First-principles data

compound, symmetry, method, remark, formation energy per atom [eV per atom]
YInTeSe, "R3m, no. 160", SevenNet-l3i5 (machine-learned potential), -, -1.12
Ag11CuSn4, Fmm2, PET-OMAD-S (machine-learned potential), -, -0.03
TaNb, "R-3m, no. 166", DFT-LDA, doubtful: it includes the strain energy of another functional's geometry, 0.36
SrHF, "F-43m, no. 216", DFT (PBEsol), -, -2.25
Zr8O13, "R-3, no. 148", DFT (PBE), -, -3.11
Sc3GaN4, C2/m, r2SCAN meta-GGA, -, -1.67
AlB3N2Sb2, Cm, DFT (PBEsol), -, 0.09
HfSiC2, P3m1, DFT (PBEsol), -, -0.04